Crystal & Symmetry & System & Functional & Remark & Result \\
\hline
formation of the loosely bound complex NClBr⁻ and a free Br atom by DEA to NClBr$_{2}$ in the gas phase & - & - & ωB97M-V//ωB97X-D3(BJ) & not checked against measurements & thermochemical threshold energy at 0 K -1.25 eV \\
amorphous indium-gallium oxide (3:1 In:Ga) & - & Ga atom (with a share of the trapped electrons; neighbours O at 1.85, 1.87 and 1.97 Å; nearest metal Ga at 2.97 Å; 1.62 Å from the defect) at an O vacancy (charge 0; the missing O was bonded to 2 In and 1 Ga; nearest metals Ga at 1.6 Å, In at 2.0 Å, In at 2.2 Å, Ga at 3.0 Å and In at 3.5 Å) & LAK ΔSCF on r²SCAN geometries & not checked against measurements; a learned potential made the glass & core-level Ga 2p binding-energy shift (relative to its element's mean in the defect-free film) -0.63 eV \\
diamond cubic Si & Fd$\bar{3}$m & $\mathrm{Cl_{i}}$-$\mathrm{S_{Si}}$, charge 0, spin 1/2, about Cs symmetry, nucleus: S with 2 Si at 2.18 Å, part of the defect, 3.28 Å from the atom with the most spin & r²SCAN on HSE06 geometries & the sign means little, as η is near 1 & quadrupole coupling eQVzz/h of ³³S -20.9 MHz \\
W (110), bare & - & reaction Hf(NMe2)4 → C8H23HfN4* + H* (by C-H scission; Hf(NMe2)4 = tetrakis(dimethylamido)hafnium) at a full inhibitor layer of trimethoxy(propyl)silane (bound by Si(nPr)(OMe)3 → SiC5H13O2* + CH2O* + ½ H2; 2.0 per nm²), 1.48 nm² supercell, gas pressure 10 Pa & transition-state theory on r²SCAN+rVV10 & not checked against measurements; an unconfirmed saddle; assumes that the H is carried off; the inhibitors move aside, over an unknown barrier; with estimated vibrations & log10 of the net rate per site in s⁻¹, ignoring competing reactions (150 °C) -11.5; log10 of the net rate per site in s⁻¹, ignoring competing reactions (250 °C) -10.6; log10 of the net rate per site in s⁻¹, ignoring competing reactions (350 °C) -10.0 \\
amorphous gallium-zinc oxide (2:1 Ga:Zn) & - & O atom (neighbours Zn at 1.88 Å (which has 4 O), Zn at 1.91 Å (4 O), Zn at 1.95 Å (5 O); 2.32 Å from the defect) at an O vacancy (charge 0; the missing O was bonded to 2 Ga and 2 Zn; nearest metals Ga at 1.4 Å, Ga at 1.6 Å, Zn at 2.1 Å, Zn at 2.6 Å and Ga at 3.4 Å) & LAK on r²SCAN geometries & such values missed their lab check; a learned potential made the glass & quadrupole coupling C_Q of ¹⁷O 4.83 MHz; field-gradient asymmetry η 0.43 \\
aqueous conversion of [TiO(SO4)(H2O)4] (distorted octahedral, singlet, ligand bound by 1 sulfuryl O) to [Ti(SO4)(OH)2(H2O)2] (octahedral, singlet, ligand bound by 2 sulfuryl O) & - & balanced by liquid water; ligand, in any protonation state: sulfate & ωB97M-V/SMD//B3LYP-D4 with no outer waters & not checked against measurements & standard Gibbs energy change at 25 °C -3.6 kJ/mol \\
wurtzite Al$_{0.75}$Sc$_{0.25}$N doped with Si (6.25% of cation sites), charge-compensated by cation vacancies (2.08% of cation sites) & - & (0001)-oriented film at -3% biaxial strain, single Al$_{32}$Sc$_{12}$Si$_{3}$N$_{48}$ special quasirandom structure & r²SCAN+rVV10 & not checked against measurements & lattice constant a 3.116 Å; lattice constant c 5.128 Å \\
O-covered Al(110) at a coverage of 6.7 O atoms/nm², starting from the clean surface & - & lateral cell area of 0.90 nm² & r²SCAN+rVV10 & a rebuilt layer, which a real surface needn't reach; from a provisional projection & mean ICOHP of the intact back bonds to Al before the modification (lifted surface Al bonded to 4 O of the added atoms) -2.28 eV; mean ICOHP of the intact back bonds to Al after the modification (lifted surface Al bonded to 4 O of the added atoms) -0.81 eV \\